Simulation summary

MACE-MPA-0 (machine-learned potential) run on Al3Ti9C2N [P-3m1], under biaxial strain of -2.4% in the (10-10) plane finished: total energy per atom referenced to zero strain = 15.93 meV per atom, average in-plane stress (tensile positive) = -7.792 GPa
PBEsol+DMFT run on Ni8Zn [I4/mmm], -2% uniaxial strain along [110] finished: maximum dynamically screened moment of a d shell in the paramagnetic state = 0.270 μB, largest instantaneous d-shell moment m_inst = 1.022 μB, mass enhancement m*/m = 2.124
r2SCAN+rVV10 run on Sc4RhCo2Hg [R-3m] finished: near-Fermi-level density of states (DOS, window half-width ≈ 0.2 eV) = 0.659 states/eV per atom, degree of spin polarisation around EF = -10.15 %, highest spin magnetic moment among all atomic sites = 1.618 μB
MACE-MPA-0 (machine-learned potential) run on BiCuBaS3 [P21/m] finished: K0 = 45 GPa
r2SCAN+SOC run on CaInSn [P63/mmc] finished: cell volume per atom = 26.9 Å³/atom
MACE-MPA-0 (machine-learned potential) run on CdMg2Ge4O7 [R3m] (remark: without LO-TO splitting) finished: highest Γ-point phonon frequency = 538 cm^-1
GLLB-SC run on ZrPbSe3 [Pnma] finished: electron band mass = 0.73 mₑ
DFT-r2SCAN run on In3Sc5 [Cmmm] (remark: doubtful: it includes the strain energy of another functional's geometry) finished: relative energy vs. the P4/mmm polymorph = -10.00 meV per atom
MACE-MPA-0 (machine-learned potential) run on Al11Ti5 [P4mm] finished: cell volume per atom = 15.7 Å³/atom
DFT-PBEsol run on ordered Ta0.5Nb0.5N [P-3m1] finished: near-Fermi-level density of states (DOS, window half-width ≈ 0.4 eV) = 0.269 states/eV per atom
DFT-r2SCAN run on MoVSi3C5 [P3m1] finished: formation energy = -0.07 eV per atom
DFT-PBEsol run on CuCo9WTi [R3m] finished: calculated bandgap energy = 0.00 eV